First-principles data

1. MgCuZn3 [R3m]: r2SCAN meta-GGA formation energy per atom -0.12 eV/atom
2. nickel titanium oxide Ni6TiO8 [Fm-3m]: r²SCAN+U formation energy per atom -1.60 eV/atom
3. intermetallic WGa9 [C2/m]: r2SCAN meta-GGA formation energy per atom 0.02 eV/atom
4. lutetium gallium oxide LuGaO [R-3]: r2SCAN meta-GGA formation energy per atom -2.29 eV/atom
5. B11BaCNa [Imm2]: r²SCAN+rVV10 formation energy per atom -0.31 eV/atom
6. Be2TeSe [Pna21]: r²SCAN+rVV10 formation energy per atom -0.67 eV/atom
7. yttrium bismuth iridium oxide YBiIrO5 [P-1]: r²SCAN+rVV10 formation energy per atom -2.01 eV/atom
8. Mo2Fe2SiAs [Pmc21]: r2SCAN meta-GGA formation energy per atom -0.15 eV/atom
9. Li2Mn(CO3)2(O2) [P-1]: r²SCAN+U formation energy per atom -1.64 eV/atom
10. CdMn3Se4 [Pmma]: r²SCAN+rVV10 formation energy per atom -0.84 eV/atom
11. O3SSi2 [Cmcm]: r²SCAN+rVV10 formation energy per atom -2.40 eV/atom
12. lanthanum scandium nitride LaSc2N3 [Immm]: r2SCAN meta-GGA formation energy per atom -1.81 eV/atom